DFT results

According to MS1, CuIrBa(100) surface (C2/m) (15.9 Å film) (remark: doubtful: it includes the strain energy of another functional's geometry) has a surface energy of 0.53 J/m².
According to MS-PBEl, the neutral V_Pd defect in PdMg₂ (I4₁/amd) (48-atom cell) has a density of states within about 0.4 eV of the Fermi level of 0.393 states/eV per atom.
At the GW (G0W0@r2SCAN) level, the Nb_Si defect (site 2 of 4) in silica (P1) (12.5% Nb) shows a calculated gap between filled and empty levels of 4.333 eV.
According to GGA-PBEsol, the (010) surface of Fe2Pd6Au (Fmmm) (11.4 Å film) has a work function of 4.97 eV.
At the GGA-PBEsol level, CoGaGe (P4/nmm) shows a net magnetic moment of 0.16 μB per atom.
At the DFT-LDA level, the Hf_Y defect (site 2 of 2) in Ga₄Zn₂Y₃ (C2/m) (1 in 9) (remark: doubtful: it includes the strain energy of another functional's geometry) shows a substitution energy of 0.67 eV.
At the GGA-PBEsol level, half-Heusler NiTiSb(110) surface (8.3 Å film) shows a work function of 4.44 eV.
At the DFT-LDA level, GeBiTe₃ (P-31m) (remark: doubtful: it includes the strain energy of another functional's geometry) shows a formation energy of -0.11 eV per atom.
According to r2SCAN meta-GGA, a slab model of the (100) surface of ZnCuMg₄ (about 13 Å thick, with In for the outermost Mg) has a density of states within about 0.2 eV of the Fermi level of 0.359 states/eV per atom.
At the PET-OMAD-S (machine-learned potential) level, the Cu_Au defect in Al₂Ag₃Au₃ (P-62m) (1 in 9) shows a substitution energy of 0.43 eV.
At the GGA-PBEsol level, the Na_Li defect in CdLiRb₂F₆ (Fm-3m) (1 in 4) shows a density of states within about 0.4 eV of the Fermi level of 0.575 states/eV per atom.
According to BEEF-vdW, silver indium sulfide(100) surface (Pmn2₁) (4.1 Å film) has an ionization potential of 5.80 eV.
At the r2SCAN+rVV10 level, the Fe_Ir defect in Zn₅Ag₂Ir (C2/m) (1 in 4) shows a density of states within about 0.4 eV of the Fermi level of 0.287 states/eV per atom, a spin polarisation near the Fermi level of -1.76 % and a largest spin moment on one atom of 2.727 μB.
According to GGA-PBEsol, ZrTiCoGe (Pmc21) (remark: doubtful: the cell and its end members may not have kept one structure) has an energy of mixing from Zr2CoGe and Ti2CoGe in the Pmc21 structure of 23.00 meV/atom.
According to WC, the Sn_As defect (site 3 of 3) in AlGa₂As₃ (Cc) (1 in 24) (remark: doubtful: it includes the strain energy of another functional's geometry) has a substitution energy of 1.63 eV.
At the GGA-PBEsol level, the (100) surface of CoPt2Ni4 (C2/m) (8.4 Å film) shows a mean distance to the nearest neighbour of 2.466 Å, a distance between the film's outermost nuclei of 7.646 Å and a shortest distance between two atoms of 2.438 Å.
At the GGA-PBEsol level, the Cd_Al defect (5-fold site) in andalusite (Al₂SiO₅) (1 in 8) shows a net spin moment of the cell of 1 μB and a largest spin moment on one atom of 0.163 μB.
At the r2SCAN-L level, GaAl₃S₄Se₂ (Cm) shows a calculated band gap of 2.70 eV.
According to r2SCAN meta-GGA, Ta₃Si₂ (P4/mbm) has a density of states within about 0.4 eV of the Fermi level of 0.491 states/eV per atom.
At the GGA-PBEsol level, InCsBr₂(001) surface (C2/c) (6.7 Å film) shows a calculated band gap of 2.34 eV.
According to r2SCAN+D3(BJ), Pd₃Y₂Mg (P4/mmm) has a calculated band gap of 0.00 eV.
According to GGA-PBEsol, Cd₃MgS₃Se(010) surface (Cm) (10.3 Å film) has a surface energy of 0.45 J/m².
At the r2SCAN meta-GGA level, the Al_B defect in Eu₃B₂O₆ (R-3c) (1 in 8) shows a net spin moment of the cell of 82 μB and a largest spin moment on one atom of 6.701 μB.
According to r2SCAN+SOC, the neutral V_Sr defect (site 2 of 2) in Ta₂ScSr₃O₉ (P-3m1) (30-atom cell, from the pure elements) (remark: doubtful: it includes the strain energy of another functional's geometry) has a formation energy of 1.85 eV.
According to HSE06 hybrid DFT, IrYCa(110) surface (F-43m) (7.1 Å film) (remark: doubtful: it includes the strain energy of another functional's geometry) has a surface energy of 0.92 J/m².
At the GGA-PBEsol level, the Y_Th defect (8-fold site) in Pb₃Th₅ (P6₃/mcm) (1 in 20) shows a density of states within about 0.4 eV of the Fermi level of 0.970 states/eV per atom.
At the PET-OMAD-S (machine-learned potential) level, the (11-20) surface of Ti4TaRu3Cu2 (R3m) (6.5 Å film) shows a surface energy of 1.99 J/m².
At the GGA-PBEsol level, Sn₅GaFe₁₀ (Immm) (remark: doubtful: the cell and its end members may not have kept one structure) shows an energy of mixing from Fe5Ga3 and Fe5Sn3 in the Cmmm structure of 0.596 meV/atom.
At the v2-sregTM level, In₄Pt(101) surface (P4/nbm) (6.4 Å film) shows a calculated band gap of 0.00 eV.
According to r2SCAN+D4+SOC, barium copper sulfur fluoride(100) surface (P4/nmm) (8.1 Å film) has an electron affinity of 1.64 eV.
According to SG4, W₂VGeSi₅(010) surface (Fmm2) (13.6 Å film) has a density of states within about 0.2 eV of the Fermi level of 0.571 states/eV per atom.
At the vdW-DF2 level, Ag5Sn (Cmmm) (remark: doubtful: it relaxed to a cell whose proportions differ from the given one's by over 8%) shows a formation energy of 0.06 eV per atom.